Computed values

* the transition state of the gas-phase ligand exchange ReF6 + TiCl4 → ReClF5 + TiCl3F, doublet path, step 1 of 2: ωB97X-D3(BJ) Re-F distance (bond that the reaction breaks) 1.91 Å, Re-F Mayer bond order (bond that the reaction breaks) 0.74, Ti-Cl distance (bond that the reaction breaks) 2.25 Å, Ti-Cl Mayer bond order (bond that the reaction breaks) 0.90, Re-Cl distance (bond that the reaction forms) 2.97 Å, Re-Cl Mayer bond order (bond that the reaction forms) 0.28